DFT results

Formula; Space group; System; Method; Remark; Result
RbLiGeF6; P312; -; HISS+SOC; doubtful; hole mass (harmonic mean over directions) 5.829 m_e
Ga3InSe2S2; Cm; -; r²SCAN+D3(BJ); -; hole mass (harmonic mean over directions) 0.345 m_e
FrSeO2F; P21/m; -; DFT (PBEsol); -; "hole mass (harmonic mean over directions) 3.692 m_e; shear modulus (Hill average) 5.77 GPa; Young's modulus (Hill average) 14.62 GPa; Poisson's ratio (Hill average) 0.267; longitudinal speed of sound in a polycrystal 1.923 km/s"
Rb2CdCl2Br2; I4/mmm; -; r²SCAN+D4; doubtful; hole mass (harmonic mean over directions) 5.532 m_e
CdZn2SeTe2; I-4m2; -; r²SCAN+D4; -; hole mass (harmonic mean over directions) 0.233 m_e
Cu3Al2InSe6; C2; -; rVV10; doubtful: the gap is so narrow that the bands may be inverted; hole mass (harmonic mean over directions) 0.260 m_e
BiGaO3; P21/c; -; vdW-DF-C09; -; hole mass (harmonic mean over directions) 1.915 m_e
Cs2MgSn; Cmcm; -; r2SCAN meta-GGA; doubtful; hole mass (harmonic mean over directions) 0.995 m_e
BaSrIn4O8; Pm; -; DFT-LDA; -; hole mass (harmonic mean over directions) 1.441 m_e
MgLu2TiO6; R-3; -; r2SCAN meta-GGA; -; hole mass (harmonic mean over directions) 0.995 m_e
B2NP; Pmn21; -; r²SCAN+D3(BJ)-ATM; -; hole mass (harmonic mean over directions) 0.349 m_e
Cd4Hg2MgZnTe8; P1; -; vdW-DF3-opt1; -; "hole mass (harmonic mean over directions) 0.094 m_e; energy of mixing from Cd2HgZnTe4 and Cd2HgMgTe4 in the Cm structure 0.680 meV/atom"
Fr4OCl2; I4/mmm; -; r²SCAN+D4; doubtful; hole mass (harmonic mean over directions) 0.860 m_e
Ca4H3F5; P-43m; -; TM; -; "hole mass (harmonic mean over directions) 2.100 m_e; median energy of the optical transitions 9.470 eV; energy of mixing from CaF2 and CaH2 in the Fm-3m structure 2.805 meV/atom"
FeWO4Cl; P4/nmm; nanosheet, thickness 1 layer; vdW-DF-cx; not the ground state; "hole mass (harmonic mean over directions) 3.500 m_e; largest spin moment on one atom 3.916 μB"
GaAl3P2Sb2; Cm; -; HSE06 hybrid DFT; -; "hole mass (harmonic mean over directions) 0.206 m_e; shear modulus (Hill average) 40.91 GPa; Young's modulus (Hill average) 102.5 GPa; Poisson's ratio (Hill average) 0.252; Vickers hardness (empirical estimate) 6.178 GPa; longitudinal speed of sound in a polycrystal 5.662 km/s"
CsY2TlSe4; P-6m2; -; optPBE-vdW; -; hole mass (harmonic mean over directions) 0.669 m_e
RbCdIrCl6; P312; -; r²SCAN+rVV10; doubtful; hole mass (harmonic mean over directions) 2.739 m_e
SrMg2CrN4; Pmn21; -; r²SCAN+rVV10; -; hole mass (harmonic mean over directions) 1.802 m_e
ScSb3Se4S2; Pm; -; GLLB-SC; -; hole mass (harmonic mean over directions) 0.521 m_e
BaMgBiH; P3m1; -; SCAN; -; hole mass (harmonic mean over directions) 0.541 m_e
Cs2Mg2Zn6AsP5; Fmm2; -; HSE06 hybrid DFT; -; hole mass (harmonic mean over directions) 0.407 m_e
LiO2Cl; P42/ncm; sheet, 3 layers; r2SCAN meta-GGA; -; hole mass (harmonic mean over directions) 3.169 m_e
Sb4S2SeTe3; Cm; -; r²SCAN+D3(BJ); -; hole mass (harmonic mean over directions) 0.272 m_e